Formula & Space group & Case & Functional & Result \\
\hline
Hf3YN5 & Cmcm, orthorhombic & - & r²SCAN & cell volume per atom 12.6 Å3/atom \\
MoScO2 & P-1, triclinic & - & r²SCAN & site magnetic moment (max.) 1.41 Bohr magnetons; magnetization 0.00 T; modulus of the electron spin polarization P(E_F) 0.00 %; energetic preference for ferromagnetism over the lowest-lying alternative ordering -114 meV per magnetic atom \\
Hf2Si3Bi2 & P1, triclinic & - & r2SCAN+rVV10 & ρ 9.24 g/cc; formation energy with respect to competing phases 78 meV per atom; E_coh per atom 5.13 eV atom⁻¹; electronic density of states at the Fermi level N(E_F) 0.34 per eV per atom \\
NbBi3O5 & Pmn2_1, orthorhombic & - & r2SCAN+rVV10 & cell volume per atom 17.3 Å3/atom \\
Hf2V5Ni3 & P-3m1 & - & r²SCAN & ρ 9.08 g/cc; formation energy with respect to competing phases 132 meV per atom; E_coh per atom 5.14 eV atom⁻¹; electronic density of states at the Fermi level N(E_F) 1.14 per eV per atom \\
TcTi2O6 & P2_1/c, monoclinic & - & r²SCAN & magnetic moment 0.00 μB per atom \\
Sr2Cu3Co2N3 & Pmmm & - & r²SCAN & cell volume per atom 15.8 Å3/atom \\
TiAcO3 & Pm-3m, cubic & - & r²SCAN & ρ 8.40 g/cc; formation energy with respect to competing phases 5 meV per atom; E_coh per atom 6.85 eV atom⁻¹; electronic density of states at the Fermi level N(E_F) 0.35 per eV per atom \\
Mn2Ca2N3H & Cmcm, orthorhombic & - & r²SCAN & shear modulus 59 GPa; elastic modulus 149 GPa \\
AlMn3 & P6_3/mmc, hexagonal & (11-21) face & r²SCAN & E_surf 1.83 J/m2 \\
CTeO5 & C2/c, monoclinic & - & r2SCAN+rVV10 & ρ 5.14 g/cc; formation energy with respect to competing phases 214 meV per atom; E_coh per atom 4.45 eV atom⁻¹ \\
Hf3Ti2Co2Pd13 & C2/m & - & PBEsol+DMFT at 600 K with a fixed double counting & smaller of the magnetic-ion shares of the valence and conduction band edge states in DMFT, taken as 0 when no gap exists or a wide band sets it 0.00 % \\
Cu2MnCr2WSr3 & P-3m1, trigonal & - & r²SCAN & enthalpy of formation 0.02 eV atom⁻¹ \\
GaScZn2S5 & R3m, rhombohedral & - & optB86b-vdW & cell volume per atom 20.5 Å3/atom \\
La3Rh2Pt & P21/m & - & r²SCAN & enthalpy of formation -0.93 eV atom⁻¹ \\
Zn4MgTe5 & R3m, rhombohedral & light: 520, lifetime: 1, gap: G0W0, bands: semilocal & G0W0@r2SCAN, with r2SCAN's spin-orbit correction & calculated cell absorber E_g 2.45 eV \\